DFT results

BaRhAs2 (Fmm2) by r2SCAN => plasma frequency ωp 3.02 eV, root-mean-square Fermi velocity 4.04 ×10⁵ m/s, ρ·λ 23.9 ×10⁻¹⁶ Ω m², ħω_p,min 1.07 eV, max. plasma freq. 3.82 eV, product of resistivity and electron mean free path along the most favourable axis 16.5 ×10⁻¹⁶ Ω m²
BaSr3Bi2O (I4mm) by r2SCAN+rVV10 => mean Bader atomic volume of barium 31.3 Å³, mean Bader atomic volume of strontium 20.5 Å³, mean Bader atomic volume of bismuth 58.9 Å³, mean Bader atomic volume of oxygen 17.9 Å³
ScAg₄In (F4̄3m) by r2SCAN => volume-normalized absorption cross section of a small nanosphere in water (400–700 nm) 13 μm²/μm³, volume-normalized absorption cross section of a small nanosphere in water (700–1350 nm) 2.1 μm²/μm³
KTlSiF₆ (P312) by r2SCAN => in-plane (ab) electron effective mass 1.2 m_e, conduction-band effective mass along c 0.52 m_e
CaCoIn₄ (Pmma) by r2SCAN => elastic stiffness constant C44 45.8 GPa, elastic stiffness constant C55 38.5 GPa, elastic stiffness constant C66 45.5 GPa
V2WSi6 (C222) by r2SCAN => N_3d(EF) of V in states/(eV·V atom) 1.07, N_5d(EF) of W in states/(eV·W atom) 0.51, N_3p(EF) of Si in states/(eV·Si atom) 0.068
Tl2LaPmS4 (P2/m) by r2SCAN+rVV10 => promethium 5d occupation number per atom 1.8, sulfur 3p occupation number per atom 4.7, occupied S 3p band centre relative to the VBM -2.24 eV
Hf₄ZnAl (C2/m) by r2SCAN => cell volume per atom 19.9 Å³ per atom
Hf4MnPd15 (P4/mmm) by r2SCAN => calculated Eg (with SOC) 0.00 eV
Sr₆BiFe(BO₃)₆ (R3̄) by r2SCAN+U => abs(m_spin) on Fe (SOC) 4.05 μB, spin contribution to the total magnetic moment with SOC 5.00 μB per formula unit
Y₂Cu₂O₂SeS (P4mm) by r2SCAN => effective mass of holes in the a–b plane 0.74 m_e, hole effective mass along c 3.6 m_e
CuSn4S8 (F-43m) by r2SCAN => unscreened Drude plasma frequency ħω_p 2.62 eV, energy of the lowest-lying plasmon 0.91 eV, transparency window width above the plasmon energy 0.60 eV, solar absorptivity of the opaque material 73 %, visible light transmittance of a 10 nm film 68 %, mean ε2 over 800–2500 nm (interband only, no Drude term) 0.39